Computed values

At the r²SCAN molecular dynamics level, one impact of a neutral 25 eV Ar atom on bare a-Al$_2$O$_3$ surface (incident along the surface normal, impact point 0.1 Å from the centre of the widest gap among the topmost atoms, path 0.60 Å from O at 1.6 Å below the top and 1.78 Å from Al at 1.7 Å below the top, substrate at 0 K) (remark: the total energy wasn't well conserved; one trajectory, not a mean; a learned potential made the glass) shows a kinetic energy of the remaining atoms at the end of the simulation (279 fs) of 7.50 eV, an end-of-run PE gain (after 279 fs) of 7.71 eV and an E$_{diss}$ (damping into the surrounding solid, end of the 279 fs run) of 7.29 eV. According to r²SCAN molecular dynamics, one impact of a neutral 35 eV Ar atom on clean TiN(100) (incident along the normal, aimed at a point 0.1 Å from the highest Ti atom, on a line that passes 0.10 Å from Ti 0.2 Å below the top and 0.10 Å from N 2.2 Å below the top, slab at 0 K) (remark: one trajectory, not a mean) has a kinetic energy of the remaining atoms at the end of the simulation (471 fs) of 6.06 eV, an end-of-run PE gain (after 471 fs) of 6.55 eV and an E$_{diss}$ (damping into the surrounding solid, end of the 471 fs run) of 18.36 eV. According to r²SCAN molecular dynamics, one impact of a neutral 50 eV Ar atom on amorphous Si$_3$N$_4$ with NH$_2$ and NH (rearranged configuration) (incident 75° off normal, on a line 0.93 Å from H 0.8 Å below the top and 1.55 Å from N 1.4 Å below the top, slab at 0 K) (remark: one trajectory, not a mean; a learned potential made the glass) has a kinetic energy of the remaining atoms at the end of the simulation (197 fs) of 3.64 eV, an end-of-run PE gain (after 197 fs) of 3.02 eV and an E$_{diss}$ (damping into the surrounding solid, end of the 197 fs run) of 1.82 eV. According to r²SCAN molecular dynamics, one impact of a neutral 25 eV Cl atom on non-crystalline SiO$_2$ having 1.4 free OH groups per nm² of surface (impacting along the normal, with in-plane distances of 0.34 Å from O (0.6 Å below the surface top) and 1.46 Å from Si (1.2 Å below the surface top), at 0 K) (remark: the slab is thin for this impact; one trajectory, not a mean; a learned potential made the glass) has a kinetic energy of the remaining atoms at the end of the simulation (279 fs) of 5.90 eV, an end-of-run PE gain (after 279 fs) of 9.42 eV and an E$_{diss}$ (damping into the surrounding solid, end of the 279 fs run) of 5.22 eV. At the r²SCAN molecular dynamics level, one impact of a neutral 25 eV Ne atom on bare W(110) (incident along the normal, aimed at a point 0.1 Å from the highest W atom, on a line that passes 0.10 Å from W at the top and 1.48 Å from W 2.1 Å below the top, slab at 0 K) (remark: one trajectory, not a mean) shows a kinetic energy of the remaining atoms at the end of the simulation (153 fs) of 3.42 eV, an end-of-run PE gain (after 153 fs) of 4.32 eV and an E$_{diss}$ (damping into the surrounding solid, end of the 153 fs run) of 0.08 eV. At the r²SCAN molecular dynamics level, one impact of a neutral 25 eV Ar atom on free monolayer of h-BN (incident along the normal, aimed at a point 0.1 Å from the middle of the widest gap between the top atoms, on a line that passes 1.35 Å from N at the top and 1.38 Å from B at the top, slab at 0 K) (remark: one trajectory, not a mean) shows a kinetic energy of the remaining atoms at the end of the simulation (172 fs) of 12.50 eV, an end-of-run PE gain (after 172 fs) of 9.89 eV and an E$_{diss}$ (damping into the surrounding solid, end of the 172 fs run) of 1.24 eV.